Computed values

At the r²SCAN with half a core hole level, an O atom (neighbours Ga at 1.92 Å (which has 4 O), Ga at 1.94 Å (5 O), Ga at 1.97 Å (4 O), In at 2.51 Å (5 O)) in amorphous InGaZnO4 of low density (4.75 g/cm³) (defect-free, quenched sample 1, 1 eV broadening, energy scale calibrated to ZnO's measured peak) (remark: such values missed their lab check; a learned potential made the glass) shows an O K-edge absorption onset at a cross section of 0.25 Mb of 532.81 eV, an O K-edge XAS intensity-weighted average energy (IWAE, 528–548 eV) of 538.98 eV, an E<sub>peak</sub> (O K-edge XAS, peak 1 of 3) of 535.5 eV, an O K-edge XAS peak position (peak 2 of 3) of 537.3 eV and an energy position of peak 3 of 3 in the O K-edge absorption spectrum of 546.5 eV.